Calculated properties

Q: What does DFT-r2SCAN give for La₂Pd₃Ge₂ (space group C2/m)?
A: The K0 is 97 GPa.

Task: estimate the DFT-r2SCAN result for Ti₃Ga₂N (space group P4₁32).
Answer: K0 170 GPa